{"formula": "Hf₄GaSb", "sg": "P4/mcc", "xc": "r2SCAN", "average interband ε₂ between 800 and 2500 nm": 27}
{"formula": "ZrNiAl₂", "sg": "R3̄m", "xc": "r2SCAN", "average interband ε₂ between 800 and 2500 nm": 32}
{"formula": "La₂Cu₆P₅", "sg": "I4/mmm", "xc": "r2SCAN", "average interband ε₂ between 800 and 2500 nm": 27}
{"formula": "Ba₂AgAl₃Sn₄", "sg": "P4̄m2", "xc": "r2SCAN", "average interband ε₂ between 800 and 2500 nm": 19}
{"formula": "Sc₆P₂Te₃S", "sg": "C2/m", "xc": "r2SCAN", "average interband ε₂ between 800 and 2500 nm": 9.6}
{"formula": "Li₂Rh₃B₂", "sg": "Pbam", "xc": "r2SCAN", "average interband ε₂ between 800 and 2500 nm": 24}
{"formula": "Ta₃NiB₇", "sg": "Cmcm", "xc": "r2SCAN", "average interband ε₂ between 800 and 2500 nm": 39}
{"formula": "La₄Ni₅Cu₂", "sg": "P2/m", "xc": "r2SCAN", "average interband ε₂ between 800 and 2500 nm": 34}